Simulation summary

diamond cubic Si [Fd-3m], Pd on Si's site, in the growth that favours it most
functional: r2SCAN with HSE06 band edges
remark: further charges may be stable
formation energy at the VBM for charge state 0: 2.25 eV